Simulation summary

Q: What does DFT-r2SCAN give for a S-on-Zn antisite in zinc-blende ZnS (F-43m) (C1-symmetric defect with net charge -1) (remark: may depend on the cell's size and k-points)?
A: The bond length S-S (at the defect) is 2.086 Å and the net spin moment is 1 μB.